Sn$_2$BeMgAs$_4$ [I$\bar{4}$] was studied in r2SCAN, where its K$_0$ equals 60 GPa. LaScTiIr2 [I-4m2] was studied in PBEsol, where its K$_0$ equals 130 GPa. Within MACE-MPA-0 (machine-learned potential), AlMn$_5$Nb$_4$ [P4/mmm] is found to have a K$_0$ of 195 GPa. Hf$_4$GeSi [P4/mcc] was studied in PET-OMat-S (machine-learned potential), where its K$_0$ equals 134 GPa. Within PET-OMat-S (machine-learned potential), CdZn3SeS2Te [Imm2] is found to have a K$_0$ of 53 GPa. Zr4Pt4SiGe3 [Pm] was studied in PET-OMat-S (machine-learned potential), where its K$_0$ equals 168 GPa. ScCoGe [P-62m] was studied in MACE-MPA-0 (machine-learned potential), where its K$_0$ equals 128 GPa. Mo$_5$V$_2$ [C2/m] was studied in MACE-MPA-0 (machine-learned potential), where its K$_0$ equals 293 GPa.